CaRuRhP2 (I-4m2)
functional: PBEsol
DOS within ~0.2 eV of EF: 0.392 states/eV per atom
G_Hill: 89.47 GPa
E_VRH: 220.8 GPa
single-crystal elastic constant C11: 292.3 GPa
single-crystal elastic constant C12: 122.5 GPa
single-crystal elastic constant C13: 74.59 GPa